With DFT-r2SCAN, we obtain for Na$_3$B$_{20}$ in Cmmm (structure optimized with r2SCAN, axes chosen so that b > a > c) a ρλ along the a axis at constant λ of 22.8 ×10⁻¹⁶ Ω m², a product of bulk resistivity and electron mean free path for current along b, with constant mean free path of 63.8 ×10⁻¹⁶ Ω m², a ρ₀λ product along c (constant mean free path approximation) of 44.9 ×10⁻¹⁶ Ω m² and a resistivity times electron mean free path (same λ for all states, from the directional mean of the conductivity) of 36.7 ×10⁻¹⁶ Ω m². Calculations on an In atom (bonded to 6 O; 3.95 Å from the defect) at interstitial H (charge -1; as a hydroxyl; nearest metals Zn at 2.4 Å, Zn at 2.6 Å, In at 2.8 Å, In at 2.8 Å and In at 2.9 Å) in amorphous InGaZnO$_4$ with LAK on r2SCAN geometries (remark: such values missed their lab check, which had only other elements; a learned potential made the glass; it may ionize in a larger cell; metals trap two of the electrons, and in HSE06 such forms are almost never as stable as charge +1) yield a nuclear quadrupole interaction constant C_Q(¹¹⁵In) of 238 MHz. Calculations on a free-standing (100) slab, 1.1 nm thick, of molybdenum in Im-3m (thickness: 7 atomic layers, top-side adsorbate: ordered H at 10.1 atoms/nm², temperature: 300 K, transport direction: [001]) with PBEsol on rescaled r2SCAN geometries (remark: not checked against measurements) yield a ballistic-limit G/W (chemical potential shift Δμ = -0.2 eV) of 11.6 G₀/nm, a ballistic-limit G/W (chemical potential shift Δμ = -0.1 eV) of 12.5 G₀/nm, a ballistic-limit G/W (chemical potential shift Δμ = +0.1 eV) of 13.1 G₀/nm and a ballistic-limit G/W (chemical potential shift Δμ = +0.2 eV) of 12.4 G₀/nm. With r2SCAN molecular dynamics, we obtain for the recoil ejection of SiCl from the surface of Cl-modified H-Si(111) (originally one H on each top Si, 0.9 Cl/nm² in place of H) (1.15 nm² cell, 0 K, one simulation of a 9.622 eV kick along the outward normal to the whole SiCl unit, which is anchored by 3 Si-Si bonds and whose Si sits 2.09 Å below the top atom) a potential energy change ΔV at 9.68 fs along the trajectory of 0.90 eV, a potential energy change ΔV at 20.16 fs along the trajectory of 2.75 eV, a potential energy change ΔV at 33.89 fs along the trajectory of 4.81 eV, a potential energy change ΔV at 49.26 fs along the trajectory of 6.12 eV, a potential energy change ΔV at 69.06 fs along the trajectory of 7.26 eV and a potential energy change ΔV at 93.26 fs along the trajectory of 8.01 eV.